Simulation summary

Q: What does MACE-MPA-0+D3(BJ) (machine-learned potential) give for BaSrZrTiO$_6$ in F$\bar{4}$3m (remark: doubtful: the cell and its end members may not have kept one structure)?
A: The ΔH$_{mix}$ relative to BaSrTi$_2$O$_6$ (I4mm) and BaSrZr$_2$O$_6$ (I4mm) is 1.869 meV per atom.